| compound | space group | case | functional | remark | result | experiment |
|---|---|---|---|---|---|---|
| trigonal SbAsSe3 | #156 | - | r²SCAN+rVV10 | - | D_calc 5.66 g/cc; decomposition energy ΔEd (compound minus competing phases) 44 meV per atom; E_coh per atom 2.96 eV per atom | - |
| B2 IrAl | #221 | - | r2SCAN | - | bulk modulus B0 252 GPa | - |
| mercury indium sulfide thiospinel | - | - | r²SCAN+rVV10 | - | ΔEf -0.7 eV per atom | - |
| cubic lanthanum dodecaboride (LaB12) | #225 | - | r2SCAN | - | D_calc 3.13 g/cc; decomposition energy ΔEd (compound minus competing phases) 104 meV per atom; E_coh per atom 6.25 eV per atom; D(EF) 0.12 per eV per atom | - |
| ThHfV2O9 | Cmc21 | - | r²SCAN+U | - | total magnetic moment per atom 0.0 Bohr magnetons per atom | - |
| 1T-zirconium diselenide | - | - | r²SCAN+rVV10 | - | D_calc 5.38 g/cc; decomposition energy ΔEd (compound minus competing phases) -127 meV per atom; E_coh per atom 5.36 eV per atom | density = 5.48 g/cm³ (hexagonal), cohesive energy = 5.09 eV per atom (heats of formation) |
| Ta2AlC MAX phase | P63/mmc | spin-orbit: if heavy | Ziman's formula (on r²SCAN's electron-phonon coupling, with PBEsol's spin-orbit correction) | - | relative increase in electron-phonon resistivity with temperature at room temperature in r²SCAN (spin-orbit correction included, if any) 0.410 % per K | - |
| rhombohedral CaPbFeNbO6 | #146 | - | r²SCAN+U | - | modulus of rigidity 66 GPa; E 171 GPa | - |
| C49 hafnium disilicide | - | - | r2SCAN | - | root-mean-square band velocity at EF 6.67 10⁵ m/s; plasma frequency ωp along a 4.16 eV; plasma frequency along the b axis 2.66 eV; intraband plasma frequency for c-axis polarisation 4.67 eV | - |
| hexagonal Cu3Ga2AlO6 | #193 | - | r²SCAN+U | - | volume per atom 11 Å^3/atom | - |
| BaBiScHfS6 | Pc | - | HSEsol | - | high-frequency dielectric constant ε∞ 8.22; min ω_opt(Γ) 38 cm-1; frequency of the highest optical mode at the Γ point (LO–TO splitting included) 404 cm-1 | - |
| orthorhombic ordered Ga2Ge0.5Si0.5As2 | #44 | - | r²SCAN+rVV10 | - | D_calc 5.08 g/cc; decomposition energy ΔEd (compound minus competing phases) 28 meV per atom; E_coh per atom 3.65 eV per atom | - |
| orthorhombic ScAl2N3 | #31 | - | r2SCAN | - | bulk modulus B0 186 GPa | - |
| rhombohedral Li6LaSb3 | #166 | (0001)-oriented surface | r2SCAN | may be polar | E_surf 0.6 J/m2 | - |
| h-yttrium indium oxide | - | (21-30)-oriented surface | r2SCAN | - | E_surf 1.2 J/m2 | - |
| K5Te | Pmmn | (011) surface | r2SCAN | perhaps lowered by a distortion | E_surf 0.1 J/m2 | - |
| tetragonal SrCuO2 | - | - | r²SCAN+U | - | ΔEf -2.0 eV per atom | - |
| 3R-cuprous aluminate | - | - | r2SCAN | - | D_calc 5.14 g/cc; decomposition energy ΔEd (compound minus competing phases) -27 meV per atom; E_coh per atom 5.58 eV per atom | density = 5.104 g/cm³ (rhombohedral, X-ray) |
| SiF4 | I4/mmm | - | optB86b-vdW | - | ΔEf -3.0 eV per atom | - |
| tetragonal CuFe2InSe4 | #121 | (111)-oriented surface | r2SCAN | - | E_surf 0.4 J/m2 | - |
| tetragonal Zr2TiGeO8 | #82 | (105)-oriented surface | r²SCAN+rVV10 | - | E_surf 1.7 J/m2 | - |
| hexagonal Sn3Si4As3P4 | #174 | - | HSE06 | - | calculated bandgap 0.6 eV | - |
| monoclinic lanthanum selenite (La2(SeO3)3) | #9 | - | r2SCAN | - | D_calc 5.05 g/cc; decomposition energy ΔEd (compound minus competing phases) 17 meV per atom; E_coh per atom 4.96 eV per atom | - |
| rock-salt TiN | Fm-3m | - | r2SCAN | - | D_calc 5.42 g/cc; decomposition energy ΔEd (compound minus competing phases) -66 meV per atom; E_coh per atom 6.67 eV per atom; D(EF) 0.41 per eV per atom | density = 5.4 g/cm³ (cubic, 293 K), cohesive energy = 305 kcal/mol |